DFT results

GFN1-xTB (tight binding) run on Be4Se3O (P-43m, cubic), -1% uniaxial strain along [110] finished: strain energy per atom = 0.797 meV per atom, uniaxial stress (tension positive) = -1.763 GPa
r2SCAN run on diamond (C), -1.5% biaxial strain in the (110) plane finished: strain energy per atom = 10.38 meV per atom, mean biaxial stress (tension positive) = -20.22 GPa
PBEsol run on ordered In0.5Al0.5P (R3m, rhombohedral), +1% biaxial strain in the (11-20) plane finished: strain energy per atom = 2.116 meV per atom, mean biaxial stress (tension positive) = 1.476 GPa
PBEsol run on In3Al2P2As3 (R3m), -0.5% biaxial strain in the (0001) plane finished: strain energy per atom = 0.540 meV per atom, mean biaxial stress (tension positive) = -0.699 GPa
PET-MAD-S 1.6 (machine-learned potential) run on ordered Mg0.5Zn0.5O (R3m, rhombohedral), +1% biaxial strain in the (0001) plane finished: strain energy per atom = 2.106 meV per atom, mean biaxial stress (tension positive) = 2.713 GPa
PBEsol run on ordered In0.5Ga2.5BSb4 (R3m, rhombohedral), -2% uniaxial strain along [11-20] finished: strain energy per atom = 2.946 meV per atom, uniaxial stress (tension positive) = -1.764 GPa
r²SCAN+D3(BJ) run on SrSnO3 (Imma), +2.25% shear strain between [010] and [100] finished: strain energy per atom = 1.144 meV per atom, shearing stress (τ) = 1.278 GPa
r2SCAN run on InGa5Sb6 (indium gallium antimonide) (P3m1, trigonal), -3% biaxial strain in the (10-10) plane finished: strain energy per atom = 19.43 meV per atom, mean biaxial stress (tension positive) = -3.595 GPa
PET-MAD-S 1.6+D3(BJ) (machine-learned potential) run on Ba2CN2Br2 (C2/m, monoclinic), -1% biaxial strain in the (001) plane finished: strain energy per atom = 0.782 meV per atom, mean biaxial stress (tension positive) = -0.462 GPa
r²SCAN+D3(BJ)-ATM run on RbHS (P2_1/m, monoclinic), +1.5% biaxial strain in the (010) plane finished: strain energy per atom = 0.766 meV per atom, mean biaxial stress (tension positive) = 0.309 GPa
PET-OMat-S (machine-learned potential) run on intermetallic Ti3Mn2Fe (P4/mmm, tetragonal), +3% biaxial strain in the (001) plane finished: strain energy per atom = 22.42 meV per atom, mean biaxial stress (tension positive) = 8.639 GPa
PBEsol run on ordered In0.6Al0.4P (I-4m2, tetragonal), -2% biaxial strain in the (001) plane finished: strain energy per atom = 6.156 meV per atom, mean biaxial stress (tension positive) = -2.162 GPa
PBEsol run on ordered Hg0.5Cd0.5Se0.75Te0.25 (Pm, monoclinic), +0.75% biaxial strain in the (100) plane finished: strain energy per atom = 0.826 meV per atom, mean biaxial stress (tension positive) = 0.587 GPa
PBEsol run on TiSiC2 (P3m1), -3% uniaxial strain along [0001], other dimensions held finished: strain energy per atom = 6.184 meV per atom, uniaxial stress (tension positive) = -5.346 GPa
r²SCAN+rVV10 run on Ag2ZrCl6 (silver zirconium chloride) (R-3, rhombohedral), +2% biaxial strain in the (0001) plane finished: strain energy per atom = 2.240 meV per atom, mean biaxial stress (tension positive) = 0.726 GPa
CHGNet 0.3.0 (machine-learned potential) run on In4N2PSb (P3m1, trigonal), -1% biaxial strain in the (0001) plane (remark: doubtful: it relaxed to a cell whose proportions differ from the given one's by over 8%) finished: strain energy per atom = 0.815 meV per atom, mean biaxial stress (tension positive) = -0.615 GPa